Calculated properties

When an interstitial boron atom in MgZnSe2 (No. 115) (chemically ordered alloy) is calculated with DD-RSH-CAM, the distance from the B atom to its nearest neighbour, Se (charge +3) is 2.10 Å, the distance from the B atom to its nearest neighbour, Zn (charge +1) is 1.96 Å, the distance from the B atom to its nearest neighbour, Se (charge 0) is 1.87 Å and the distance from the B atom to its nearest neighbour, Se (charge -1) is 1.95 Å.

When a boron dopant on a selenium site in orthorhombic Sb2Se3 (at the 4c position, 5 × Sb at ⟨d⟩ = 3.00 Å) is calculated with r2SCAN+rVV10, the distance from the B atom to its nearest neighbour, Se (charge -1) is 2.03 Å, the displacement of the B atom from the lattice site (charge -1) is 2.75 Å, the distance from the B atom to its nearest neighbour, Sb (charge -3) is 2.27 Å and the displacement of the B atom from the lattice site (charge -3) is 0.47 Å.